Simulation summary

Nb2PdSi2 (Immm) was studied in HSE12s, where its density of states within about 0.2 eV of the Fermi level equals 0.229 states/eV per atom.

Within BLYP, BaNa2La (P4/mmm) (using the BaCa2La cell parameters) (remark: doubtful: it relaxed to a cell whose proportions differ from the given one's by over 8%) is found to have a density of states within about 0.2 eV of the Fermi level of 1.778 states/eV per atom and a mean Fermi velocity of 2.389 10⁵ m/s.

Within HSE, La2BiO2 (I4/mmm) (-1.6% biaxial strain in the (001) plane) is found to have a density of states within about 0.2 eV of the Fermi level of 0.119 states/eV per atom, an energy relative to the unstrained cell of 5.517 meV/atom and a mean in-plane stress, positive in tension of -2.404 GPa.

Within HSE, YTa2Ni2 (I4/mmm) is found to have a density of states within about 0.2 eV of the Fermi level of 1.053 states/eV per atom.

HfIr2Ga (I4/mmm) (-2.4% biaxial strain in the (001) plane) was studied in r2SCAN+D3(BJ), where its density of states within about 0.2 eV of the Fermi level equals 0.261 states/eV per atom, its mean Fermi velocity equals 8.575 10⁵ m/s, its energy relative to the unstrained cell equals 19.36 meV/atom and its mean in-plane stress, positive in tension equals -8.333 GPa.

Within HISS, Sc4Ir2Au (R-3m) is found to have a density of states within about 0.2 eV of the Fermi level of 0.414 states/eV per atom.

Within optPBE-vdW, Ti6PdAu (Pm-3) is found to have a density of states within about 0.2 eV of the Fermi level of 1.260 states/eV per atom.

Within HSE, MgSc2O (R-3m) is found to have a density of states within about 0.2 eV of the Fermi level of 0.444 states/eV per atom, a mean Fermi velocity of 3.922 10⁵ m/s, a shear modulus (Hill average) of 47.45 GPa, a Young's modulus (Hill average) of 119.4 GPa, an elastic constant C11 of 185.6 GPa and an elastic constant C12 of 37.00 GPa.

GdSnN (P4/nmm) was studied in HSEsol, where its density of states within about 0.2 eV of the Fermi level equals 0.365 states/eV per atom, its spin polarisation near the Fermi level equals 36.28 % and its largest spin moment on one atom equals 6.919 μB.

Within HISS, YCu4Ag (F-43m) is found to have a density of states within about 0.2 eV of the Fermi level of 0.483 states/eV per atom.

Sn2Si3C3 (Pm) (+0.5% biaxial strain in the (100) plane) was studied in optB88-vdW, where its density of states within about 0.2 eV of the Fermi level equals 0.186 states/eV per atom.

VTi2SiC4 (P3m1) (-1% uniaxial deformation along [11-20]) was studied in HSE12s, where its density of states within about 0.2 eV of the Fermi level equals 0.196 states/eV per atom, its energy relative to the unstrained cell equals 1.025 meV/atom and its uniaxial stress, positive in tension equals -2.803 GPa.

Within PBEsol+D3(BJ), Cu2In (Cmcm) (+0.5% (001) biaxial strain) is found to have a density of states within about 0.2 eV of the Fermi level of 0.273 states/eV per atom, an energy relative to the unstrained cell of 0.282 meV/atom and a mean in-plane stress, positive in tension of 0.694 GPa.

Within MS-B86bl, V2Mn (I4/mmm) (-1% (110) biaxial strain) is found to have a density of states within about 0.2 eV of the Fermi level of 0.481 states/eV per atom, a mean Fermi velocity of 5.090 10⁵ m/s, an energy relative to the unstrained cell of 3.463 meV/atom and a mean in-plane stress, positive in tension of -4.398 GPa.

Within r2SCAN+SOC, Mo2TaVC2 (Cm) (using the Ti2TaVC2 cell parameters) is found to have a density of states within about 0.2 eV of the Fermi level of 0.593 states/eV per atom.

Nb4CN3 (P-3m1) was studied in HISS, where its density of states within about 0.2 eV of the Fermi level equals 0.191 states/eV per atom.

ScHfRuCu (F-43m) was studied in r2SCAN+rVV10, where its density of states within about 0.2 eV of the Fermi level equals 0.524 states/eV per atom and its mean Fermi velocity equals 4.992 10⁵ m/s.

ScHfN (P-6m2) was studied in HSE12s, where its density of states within about 0.2 eV of the Fermi level equals 0.265 states/eV per atom, its shear modulus (Hill average) equals 89.60 GPa, its Young's modulus (Hill average) equals 221.6 GPa, its elastic constant C11 equals 333.4 GPa, its elastic constant C12 equals 87.38 GPa and its elastic constant C13 equals 45.78 GPa.

Within HSE, TaRhNiCu (I-4m2) is found to have a density of states within about 0.2 eV of the Fermi level of 0.365 states/eV per atom and a mean Fermi velocity of 5.890 10⁵ m/s.

diniobium nitride (Nb2N) (P6_3/mmc) was studied in TM, where its density of states within about 0.2 eV of the Fermi level equals 0.539 states/eV per atom.

Within r²SCAN, GaY2BP4 (Pm) is found to have a density of states within about 0.2 eV of the Fermi level of 0.157 states/eV per atom.

BaPdLiGa (R3m) was studied in GGA-PBEsol, where its density of states within about 0.2 eV of the Fermi level equals 0.753 states/eV per atom, its mean Fermi velocity equals 3.319 10⁵ m/s, its shear modulus (Hill average) equals 13.95 GPa, its Young's modulus (Hill average) equals 37.77 GPa, its elastic constant C11 equals 86.13 GPa and its elastic constant C12 equals 47.39 GPa.

HgCu4 (I4/m) (+2% uniaxial deformation along [110]) was studied in HSE, where its density of states within about 0.2 eV of the Fermi level equals 0.231 states/eV per atom, its energy relative to the unstrained cell equals 0.980 meV/atom and its uniaxial stress, positive in tension equals 0.982 GPa.

SrNiAuCd (R3m) (+1.5% (11-20) biaxial strain) was studied in r²SCAN, where its density of states within about 0.2 eV of the Fermi level equals 0.434 states/eV per atom, its mean Fermi velocity equals 5.562 10⁵ m/s, its energy relative to the unstrained cell equals 1.779 meV/atom and its mean in-plane stress, positive in tension equals 0.934 GPa.

Sr5Mg (P-6m2) was studied in HSEsol+SOC, where its density of states within about 0.2 eV of the Fermi level equals 1.091 states/eV per atom.

Na2CdPb (F-43m) was studied in r2SCAN+rVV10, where its density of states within about 0.2 eV of the Fermi level equals 0.118 states/eV per atom.

Within r2SCAN+SOC, AuCu3Hg4 (P4/mmm) is found to have a density of states within about 0.2 eV of the Fermi level of 0.273 states/eV per atom.

Within LDA, AlW4 (I4/m) is found to have a density of states within about 0.2 eV of the Fermi level of 0.499 states/eV per atom.

Within AM05+SOC, ZrZnCu (P-6m2) (using the ZrAuCu cell parameters) is found to have a density of states within about 0.2 eV of the Fermi level of 0.608 states/eV per atom and a mean Fermi velocity of 4.085 10⁵ m/s.

Within GGA-PBEsol, corundum-type vanadium sesquioxide is found to have a density of states within about 0.2 eV of the Fermi level of 0.304 states/eV per atom, a spin polarisation near the Fermi level of 22.90 % and a largest spin moment on one atom of 0.868 μB. When it is measured, the ordered moment is 1.2 μB (for V).

Within r2SCAN+SOC, ordered Hf0.75Ti0.25N (I4/mmm) is found to have a density of states within about 0.2 eV of the Fermi level of 0.346 states/eV per atom.

TiIr2Ga (Fm-3m) (using the MnIr2Ga cell parameters) was studied in MS-B86bl, where its density of states within about 0.2 eV of the Fermi level equals 1.218 states/eV per atom and its mean Fermi velocity equals 1.889 10⁵ m/s.